{"formula": "rhombohedral Sc₄NiCu₂Zn intermetallic", "sg": "R3̄m", "xc": "DFT-r2SCAN", "C_abs/V of a small sphere in water (400–700 nm) [μm²/μm³]": 23, "C_abs/V of a small sphere in water (700–1350 nm) [μm²/μm³]": 10}
{"formula": "hexagonal Nb₄C₂SbP", "sg": "P6̄m2", "xc": "DFT-r2SCAN", "C_abs/V of a small sphere in water (400–700 nm) [μm²/μm³]": 14, "C_abs/V of a small sphere in water (700–1350 nm) [μm²/μm³]": 4.6}
{"formula": "cubic nickel germanide (Ni₃Ge)", "sg": "Fm3̄m", "xc": "DFT-r2SCAN", "C_abs/V of a small sphere in water (400–700 nm) [μm²/μm³]": 24, "C_abs/V of a small sphere in water (700–1350 nm) [μm²/μm³]": 6.6}
{"formula": "LaPdAg2In4", "sg": "R-3m", "xc": "DFT-r2SCAN", "C_abs/V of a small sphere in water (400–700 nm) [μm²/μm³]": 15, "C_abs/V of a small sphere in water (700–1350 nm) [μm²/μm³]": 5.8}